r²SCAN+rVV10 run on CF4 on hydroxylated α-quartz SiO2(0001) with 9.7 geminal (Q2) silanols per nm², adsorbed as the whole molecule, 0.70 per square nanometre finished: net Bader charge of the adsorbate = -0.01 e, ΔE_vac on adsorption = -0.05 eV
TASK on r²SCAN geometries run on crystalline germanium (Fd-3m) with 6.8×10²⁰ cm⁻³ of arsenic impurities occupying 1.56% of the lattice sites, periodically doped with neutral impurities, r2SCAN cell parameters from before doping, excluding SOC, CB edge read at the L point (remark: the same calculation in HSE06 missed its lab check; the band edge that is followed isn't the host's outermost in this method) finished: theoretical ΔEg (undoped host, same electron density, jellium background) = -0.012 eV
LC-ωPBE-D3(BJ)/SMD//B3LYP-D4 with no outer waters run on aqueous equilibrium [TiF6]²⁻ + F⁻ ⇌ [TiF7]³⁻ (remark: the same calculation in ωB97M-V/SMD missed its lab check; the method's mean absolute error on like measurements is 8.8 log units) finished: log stability constant (log₁₀ K) at 25 °C = -19.7
RPBE on rescaled PBEsol geometries run on cobalt disilicide, A-type step on the (111) surface, cubic fluorite, unreconstructed, terrace termination: full Si-Co-Si layer, step height: one layer, vicinal plane: (335), terrace width: 11.9 Å, edge: second lowest in PBEsol energy at midpoint μ, least coordinated edge atom: Si (CN 5), edge composition: stoichiometric (remark: such dipoles came out smaller than the few measured ones) finished: electric dipole moment of one repeat length of step (positive for work function change ΔΦ < 0) = 0.290 D
PBE0-D3(BJ)/SMD//B3LYP-D4 run on the aqueous cleavage of the Si-C bond of Si(OH)2F-CH2SiH3 (a cluster model of SiC or SiCO) by water, 3 further explicit waters, in pure water, associative path (remark: this method missed its lab check) finished: Gibbs free energy of the reactant complex relative to the separated reactants at 25 °C = 4.8 kJ/mol, ΔG(separated reactants → intermediate adduct) at 25 °C = 77.8 kJ/mol, relative Gibbs energy of TS2 at 25 °C (Si-C cleavage and 3 H transfers, separated reactants = 0) = 165.7 kJ/mol, product-complex free energy at 25 °C, referenced to the free reactants = -61.6 kJ/mol
RPBE run on α-moly disilicide (space group I4/mmm), substitutional Y on the Mo site (YMo) (remark: not checked against measurements) finished: lowest principal value of the force dipole tensor (positive when it dilates the crystal) = 15.8 eV, P2, elastic dipole tensor eigenvalue with P1 ≤ P2 ≤ P3 (positive for expansion) = 15.8 eV, P1 (elastic dipole principal values ordered P1 ≥ P2 ≥ P3, positive for dilatation of the crystal) = 24.1 eV
r²SCAN-D4/SMD//B3LYP-D4 run on oxidative attack of H2O2 on the In–As bond of the In(OH)2(H2O)–AsH2 cluster model of InAs in water, with 3 extra water molecules treated explicitly, 1 mol L⁻¹ etchant, oxidation via a multistep mechanism (remark: this method missed its lab check; includes the metal's uptake of water; the metal may hold too few waters) finished: Gibbs free energy of the reactant complex relative to the separated reactants at 25 °C = -23.3 kJ/mol, Gibbs energy of the first transition state relative to the separated reactants (As-O forms, O-O breaks and 2 H transfers, 25 °C) = 50.6 kJ/mol, Gibbs energy of the first intermediate relative to the separated reactants (with the bond whole and no new group other than water on the metal after the oxidant has split, 25 °C) = -257.4 kJ/mol, ΔG(separated reactants → TS2) at 25 °C with 2 H transfers in TS2 = -258.2 kJ/mol, Gibbs energy of the second intermediate relative to the separated reactants (with the bond whole and no new group other than water on the metal after the oxidant has split, 25 °C) = -272.0 kJ/mol, G_rel of the 3rd TS (In-As bond-breaking step, T = 25 °C, zero at isolated reactants) = -242.7 kJ/mol
HSE06 on r²SCAN geometries run on amorphous InGaZnO4 (a-InGaZnO4), O atom (neighbours Zn at 1.97 Å (which has 5 O), In at 2.17 Å (4 O), In at 2.17 Å (5 O), In at 2.21 Å (5 O); 3.07 Å from the defect) at an O vacancy (charge +1; the missing O was bonded to 2 In, 1 Ga and 1 Zn; nearest metals In at 2.1 Å, In at 2.2 Å, Ga at 2.4 Å, Zn at 2.5 Å and In at 3.2 Å) (remark: not checked against measurements; a learned potential made the glass; this form is never the stable one in HSE06) finished: one-third of the trace of the ¹⁷O hyperfine tensor = -82.0 MHz, smallest-magnitude ¹⁷O A-tensor principal component = -68.0 MHz, oxygen-17 principal hyperfine parameter A of intermediate magnitude = -68.0 MHz, ¹⁷O hyperfine coupling Azz (largest-magnitude principal value) = -110 MHz
ωB97X-D3(BJ) run on product complex of the gas-phase ligand exchange ScCp3 + Al(CH3)3 → Sc(CH3)Cp2 + Al(CH3)2Cp, multiplicity: singlet finished: d(Al–C) for the bond formed by the reaction = 2.04 angstrom, Mayer bond order of the new Al–C bond made by the reaction = 1.07
r²SCAN with HSE06 band edges run on t-zirconium(IV) oxide, substitutional Sb on the Zr site (SbZr) (remark: this method missed its lab check) finished: highest stable defect charge state = 1 e, lowest stable charge state q = -1 e
rev-vdW-DF2//r²SCAN+rVV10 run on clean W(110) surface, reaction C4H7O* + H2 → butanal + H* at a full inhibitor layer of butanal (bound by butanal → C4H7O* + ½ H2; 4.0 per nm²), 1.48 nm² periodic slab model (remark: r2SCAN+rVV10 missed its lab check on layers' densities and losses; a lower path may exist; the saddle may be that of another motion) finished: activation barrier relative to the adsorbed state = 1.14 eV, ETS relative to the separated reactants = 1.09 eV
r2SCAN meta-GGA run on amorphous In-Ga-Zn oxide (In:Ga:Zn = 2:1:1), O atom (bonded to 3 In and 1 Zn; 2.41 Å from the defect) at an O vacancy holding one H (charge -1; as H on metal; the missing O was bonded to 3 In and 1 Zn; nearest metals Zn at 1.8 Å, In at 2.2 Å, In at 2.7 Å, In at 2.8 Å and In at 3.4 Å) (remark: not checked against measurements; a learned potential made the glass; it may ionize in a larger cell; metals trap two of the electrons, and in HSE06 such forms are almost never as stable as charge +1; without the cell's charged background, about 0.2 eV higher per unit of positive charge; with the core hole its sign may differ) finished: initial-state O 1s core-level shift (CLS) from the mean O binding energy in the defect-free film = 0.81 eV, initial-state chemical shift of the O 1s XPS binding energy from the same atom's defect-free value = 0.54 eV